Computed values

- TiRu6Al5 in I4/mmm, neutral Al-on-Ru antisite (next to 6 Al and 2 Ti), 24-atom cell: vdW-DF-cx (remark: doubtful) average DOS within approximately ±0.4 eV of the Fermi level 0.514 states/eV per atom
- Mo2CSi in P-6m2, Nb substituting for Mo, 1 in 18: LDA average DOS within approximately ±0.4 eV of the Fermi level 0.528 states/eV per atom
- TaPt2S2Se4 in P3m1, neutral Se vacancy (site 1 of 4), 36-atom cell: r2SCAN+D3(BJ) average DOS within approximately ±0.4 eV of the Fermi level 0.321 states/eV per atom
- monoclinic HfY5N6 in C2/m, neutral vacancy on the Y sublattice (site 3 of 3), supercell size: 36 atoms: GGA-PBEsol average DOS within approximately ±0.4 eV of the Fermi level 0.081 states/eV per atom
- Ta2NbRu4Co5 in Pm: GGA-PBEsol average DOS within approximately ±0.4 eV of the Fermi level 1.071 states/eV per atom
- Pd3Bi in Pmma: GGA-PBEsol average DOS within approximately ±0.4 eV of the Fermi level 0.530 states/eV per atom
- K2TiSnO6 in P4mm: r²SCAN (remark: doubtful) average DOS within approximately ±0.4 eV of the Fermi level 0.368 states/eV per atom
- tetragonal Ga4N2AsSb in P-4m2, neutral Ga antisite on the Sb site, supercell size: 32 atoms: HSE (remark: doubtful) average DOS within approximately ±0.4 eV of the Fermi level 0.164 states/eV per atom
- orthorhombic ZnMg4Sr in Pmma, neutral vacancy on the Zn sublattice, supercell size: 48 atoms: BEEF-vdW average DOS within approximately ±0.4 eV of the Fermi level 0.500 states/eV per atom
- hexagonal SnYMg14 in P-6m2, neutral Sn antisite on the Mg site (next to 12 Mg), supercell size: 32 atoms: AM05 average DOS within approximately ±0.4 eV of the Fermi level 0.526 states/eV per atom
- Sc2C in P-3m1, Na substituting for Sc, 1 in 18: MS1 average DOS within approximately ±0.4 eV of the Fermi level 0.662 states/eV per atom
- tetragonal Sn9Y2Sr in P4/mmm: HSE average DOS within approximately ±0.4 eV of the Fermi level 0.415 states/eV per atom